First-principles data

Calculations on a neutral In vacancy (next to 1 As, 2 P and 1 Sb) in In8P6AsSb (Amm2) (32-atom cell, from the pure elements) with PBEsol yield an E_f of 2.2 eV.

With PET-OMat-S (machine-learned potential), we obtain for neutral antisite Ni on the Y sublattice (Ni_Y) (14-fold site) in Y5Ni2Bi (No. 69) (32-atom cell, chemical potentials of the pure elements) an E_f of 0.2 eV.

With TM, we obtain for a neutral vacant Si site (Va_Si) (site 5 of 6) in Ir3Ni5Si8 (No. 8) (32-atom cell, chemical potentials of the pure elements) (remark: doubtful: it includes the strain energy of another functional's geometry) an E_f of 3.3 eV.

Calculations on a neutral vacant Cu site (Va_Cu) in CuIn2Se3Cl (No. 1) (35-atom cell, chemical potentials of the pure elements) with HSE06 (remark: doubtful: it includes the strain energy of another functional's geometry) yield an E_f of 1.7 eV.